crystal  symmetry  theory  ⟨d⟩ from the Hf site to its 6 NNs [angstrom]
Hf₅PbSe₈  C2/m  r2SCAN+rVV10  2.736
Hf₂CN  C2/m  r²SCAN  2.287
HfGe₂SSe₅  Cm  HSE06+D3  2.654
Pb₃HfTi₂O₉  Pm  r²SCAN  2.079